pyrochlore bismuth pyrotitanate was studied in r2SCAN meta-GGA, where its density equals 7.56 g/cm³, its energy above competing phases equals 56 meV/atom and its cohesive energy equals 5.45 eV/atom.
Ag$_8$FeSb$_7$S$_8$ [Cm] was studied in r²SCAN+rVV10, where its density equals 5.44 g/cm³, its energy above competing phases equals 162 meV/atom and its cohesive energy equals 3.14 eV/atom.
Cd$_4$ZnTe$_5$ [R3m] was studied in r²SCAN+rVV10, where its density equals 5.75 g/cm³, its energy above competing phases equals 13 meV/atom and its cohesive energy equals 2.44 eV/atom.
NbV$_{15}$Si$_8$O$_{56}$ [R3] was studied in r2SCAN meta-GGA, where its density equals 3.02 g/cm³, its energy above competing phases equals 71 meV/atom and its cohesive energy equals 6.00 eV/atom.
Rb$_2$LiPO$_4$ [Cmc2$_1$] was studied in r²SCAN+rVV10, where its density equals 3.73 g/cm³, its energy above competing phases equals -23 meV/atom and its cohesive energy equals 4.78 eV/atom.
Within DFT (PBEsol), chalcopyrite AgGaS2 [I-42d] is found to have a density of 4.79 g/cm³ and an energy above competing phases of -71 meV/atom. Measurements on it find a density of 4.72 g/cm³ (chalcopyrite, X-ray).
Within r2SCAN meta-GGA, CsLiCl$_2$ [P4/nmm] is found to have a density of 3.07 g/cm³, an energy above competing phases of 7 meV/atom and a cohesive energy of 3.38 eV/atom.
Within r2SCAN meta-GGA, LaCu$_3$ [R-3m] is found to have a density of 8.11 g/cm³, an energy above competing phases of 56 meV/atom, a cohesive energy of 4.01 eV/atom and a states at Fermi level of 0.59 per eV per atom.